Sr4SnN4 (strontium tin nitride) (space group P-1) by strained cells' levels (r²SCAN, without spin-orbit coupling) → deformation potential constant for holes 1.8 eV
CuBe2GaTe4 (space group I-42m) by strained cells' levels (r²SCAN, without spin-orbit coupling) → deformation potential constant for holes 1.6 eV